Computed values

| formula | symmetry | system | theory | remark | formation enthalpy [eV] |
|---|---|---|---|---|---|
| Mn10Ge3Si3 | P-62m, no. 189 | neutral interstitial N atom, 32 atoms per supercell, pure elements as reference | hybrid DFT (HSE06) | doubtful: it includes the strain energy of another functional's geometry | 0.32 |
| NaBa4CuC2O10 | I-42m, no. 121 | neutral O vacancy defect (site 1 of 3), 36 atoms per supercell, pure elements as reference | hybrid DFT (HSE06) | - | 4.94 |
| LuLaO2 (lutetium lanthanum oxide) | R-3m, no. 166 | neutral La vacancy defect, 28 atoms per supercell, pure elements as reference | DFT-LDA | doubtful: it includes the strain energy of another functional's geometry | 1.77 |
| Hf3ZrTiN5 (hafnium zirconium titanium nitride) | R3m, no. 160 | neutral Zr vacancy defect, 40 atoms per supercell, pure elements as reference | OFR2 | doubtful: it includes the strain energy of another functional's geometry | 2.33 |
| CdHg5S6 (cadmium mercury sulfide) | P1, no. 1 | neutral antisite Hg on the S sublattice (next to 2 Hg), 24 atoms per supercell, pure elements as reference | r²SCAN+D4 | - | 1.94 |
| CsCuSe | Cmcm | neutral Cs interstitial, 36-atom cell, from the pure elements | DFT (PBEsol) | - | 0.80 |
| Cs2BrClF2 | I4mm, no. 107 | neutral Br vacancy defect, 30 atoms per supercell, pure elements as reference | optB86b-vdW | doubtful: it includes the strain energy of another functional's geometry | 1.66 |
| CdHg2Zn3S6 (cadmium mercury zinc sulfide) | P3m1, no. 156 | neutral native Cd interstitial, 48 atoms per supercell, pure elements as reference | hybrid DFT (HSE06) | doubtful: it includes the strain energy of another functional's geometry | 1.40 |
| beta-bismuth(I) iodide | - | neutral I vacancy defect (site 1 of 2), 24-atom host supercell, Bi-rich regime | DFT-LDA | doubtful | 1.31 |
| La-Ru-Zn compound La2RuZn3 | R-3m, no. 166 | neutral La vacancy defect, 24 atoms per supercell, pure elements as reference | DFT (r2SCAN) | - | 0.92 |
| NbCl2I2 | Immm, no. 71 | neutral I vacancy defect (site 2 of 2), 40 atoms per supercell, pure elements as reference | r²SCAN+rVV10 | - | 2.31 |
| Hg6SSe5 | Cm, no. 8 | neutral Se vacancy defect (site 4 of 5), 24 atoms per supercell, pure elements as reference | DFT (PBEsol) | - | 1.46 |
| BaAg2ZnF8 | P-1 | neutral F interstitial, 36-atom cell, from the pure elements | optPBE-vdW | doubtful: it includes the strain energy of another functional's geometry | -1.25 |
| Sr2CaPt6PdB2 | P-1, no. 2 | neutral Sr vacancy defect, 36 atoms per supercell, pure elements as reference | DFT (PBEsol) | - | 2.54 |
| Ag-Cu-Al compound AgCu2Al | P4mm, no. 99 | neutral antisite Ag on the Cu sublattice (8-fold site), 32 atoms per supercell, pure elements as reference | DFT (PBEsol) | - | 0.43 |
| Ta-Nb-W-Mo compound TaNb2W4Mo | Pmmm, no. 47 | neutral Mo vacancy defect, 32 atoms per supercell, pure elements as reference | SevenNet-0 (machine-learned potential) | - | 2.55 |
| glaserite-type K3NaMo2O8 | P-3m1, no. 164 | neutral O vacancy defect (2-fold site), 42 atoms per supercell, pure elements as reference | DFT (r2SCAN) | - | 5.00 |
| CuI3 (copper iodide) | P-1, no. 2 | neutral I vacancy defect (site 1 of 3), 32-atom host supercell, Cu-rich regime | MACE-MPA-0 (machine-learned potential) | doubtful: it relaxed to a cell whose proportions differ from the given one's by over 8% | -0.04 |
| NiAu5Cu6 | Cmmm | neutral Au vacancy (site 1 of 3), 36-atom cell, from the pure elements | r²SCAN+rVV10+SOC | doubtful: it includes the strain energy of another functional's geometry | 1.35 |
| HfNi9Si2 (hafnium nickel silicide) | P4/mmm, no. 123 | neutral Si vacancy defect, 48 atoms per supercell, pure elements as reference | r²SCAN+SOC | doubtful: it includes the strain energy of another functional's geometry | 3.45 |
| Pt-Cu compound Pt7Cu4 | P-1, no. 2 | neutral antisite Cu on the Pt sublattice (site 2 of 4), 33-atom host supercell, Cu-rich regime | DFT (PBEsol) | - | -0.29 |
| La2FeIr4Ge3 (lanthanum iron iridium germanide) | P-4m2, no. 115 | neutral antisite Ir on the La sublattice, 30 atoms per supercell, pure elements as reference | DFT (r2SCAN) | not the ground state | 5.47 |
| Ti3Cr2C2N3 | R-3m, no. 166 | neutral Ti vacancy defect (next to 3 C and 3 N), 40 atoms per supercell, pure elements as reference | OFR2 | doubtful: it includes the strain energy of another functional's geometry | 5.65 |
| GaAl5P3As3 | Pmm2, no. 25 | neutral As vacancy defect (site 1 of 3), 24 atoms per supercell, pure elements as reference | hybrid DFT (HSE06) | doubtful: it includes the strain energy of another functional's geometry | 4.38 |